{"formula": "RhMo₅V₆", "sg": "Immm, orthorhombic", "xc": "r2SCAN", "mean Bader charge (V) [e]": 0.74, "mean Bader charge (Mo) [e]": -0.59, "mean Bader charge (Rh) [e]": -1.49}
{"formula": "Cs2Ag2TiS4", "sg": "P42/mcm", "xc": "r2SCAN+rVV10", "mean Bader charge (Cs) [e]": 0.81, "mean Bader charge (Ag) [e]": 0.33, "mean Bader charge (Ti) [e]": 1.74, "mean Bader charge (S) [e]": -1.01}
{"formula": "Zr₂BC", "sg": "Cmcm, orthorhombic", "xc": "r2SCAN", "mean Bader charge (Zr) [e]": 1.75, "mean Bader charge (B) [e]": -1.34, "mean Bader charge (C) [e]": -2.15}
{"formula": "PdEu", "sg": "Cmcm, orthorhombic", "xc": "r2SCAN", "mean Bader charge (Eu) [e]": 1.23, "mean Bader charge (Pd) [e]": -1.23}
{"formula": "Ru₅Mg₂P₃", "sg": "Cmc2₁, orthorhombic", "xc": "r2SCAN", "mean Bader charge (Mg) [e]": 1.64, "mean Bader charge (Ru) [e]": -0.34, "mean Bader charge (P) [e]": -0.53}
{"formula": "RhMn₂Si", "sg": "F4̄3m, cubic", "xc": "r2SCAN", "mean Bader charge (Mn) [e]": 0.57, "mean Bader charge (Rh) [e]": -0.99, "mean Bader charge (Si) [e]": -0.14}
{"formula": "Pt₄HfLa₂Ge₃", "sg": "P4̄m2, tetragonal", "xc": "r2SCAN", "mean Bader charge (La) [e]": 1.61, "mean Bader charge (Hf) [e]": 1.61, "mean Bader charge (Pt) [e]": -1.30, "mean Bader charge (Ge) [e]": 0.12}
{"formula": "PdNi₄La₂As₃", "sg": "P4̄m2, tetragonal", "xc": "r2SCAN", "mean Bader charge (La) [e]": 1.57, "mean Bader charge (Ni) [e]": -0.12, "mean Bader charge (Pd) [e]": -0.52, "mean Bader charge (As) [e]": -0.71}